kagome-staircase nickel orthovanadate, F-for-O substitution (F_O) (site 2 of 3), 1 in every 16 substituted; AM05+U; net spin moment of the cell 13 μB; largest spin moment on one atom 1.776 μB
tetragonal KTlTe2 (space group I4/mcm, #140), As-for-Te substitution (AsTe), 1 in every 16 substituted; optPBE-vdW; net spin moment of the cell 1 μB; largest spin moment on one atom 0.303 μB
BaCaGeS4 (space group P21/m), Cl substituting for S (site 1 of 3), 1 in 16; r2SCAN; net spin moment of the cell 1 μB; largest spin moment on one atom 0.219 μB
monoclinic Na2LaBiTe4 (space group P2/m, #10), Zr-for-La substitution (ZrLa), 1 in every 4 substituted; r2SCAN; net spin moment of the cell 1 μB; largest spin moment on one atom 0.658 μB